{"compound": "PbSiP2", "space_group": "P3m1", "system": "+1.6% biaxial strain in the (0001) plane, other dimensions held", "method": "PBE+D3(BJ)", "E_strained − E_unstrained [meV/atom]": 5.052, "half-trace of the in-plane stress tensor (compression negative) [GPa]": 1.971}